Calculated properties

Zn2SnSeS3 (Cm); HSEsol; median energy of the optical transitions: 6.618 eV
Ba2ZrFeO6 (I4/mmm), neutral Ba vacancy, 30-atom cell; GAM; density of states within about 0.4 eV of the Fermi level: 0.278 states/eV per atom; spin polarisation near the Fermi level: 26.36 %; net spin moment of the cell: 10.02 μB; largest spin moment on one atom: 3.049 μB
Nb2V2B3 (C2/m); PET-OMAD-S (machine-learned potential); formation energy: -0.4 eV/atom
tetragonal AgCoTi4 (P4/mmm, #123); HSE06; calculated band gap: 0.0 eV
rhombohedral GaN2Sc (R-3m, #166), neutral Sc vacancy, 28-atom cell, from the pure elements; BEEF-vdW (remark: doubtful); formation energy: 8.0 eV
Li2ZnSiS2Te2 (C2); HSE06 (remark: doubtful); electron effective mass: 0.32 m_e
orthorhombic BaO3Sn2 (100) (Imma, #74), 9.2 Å film; r²SCAN; surface energy: 0.7 J/m2
tetragonal AgAuCuPd (110) (P4mm, #99), 4.0 Å film; GGA-PBEsol (remark: doubtful); density of states within about 0.2 eV of the Fermi level: 0.372 states/eV per atom
BeZn3Se2S2 (Cmm2); OFR2; formation energy: -0.9 eV/atom
antiperovskite InNNi3, Al-for-In substitution, 1 in 8; GGA-PBEsol; substitution energy: -0.7 eV
NiTi3, thin (001)-oriented layer, about 8 Å thick; GGA-PBEsol; density of states within about 0.2 eV of the Fermi level: 1.479 states/eV per atom
Hf3TaSe8 (P2/m), sheet, 2 layers; HSE06+D3(BJ); work function: 5.0 eV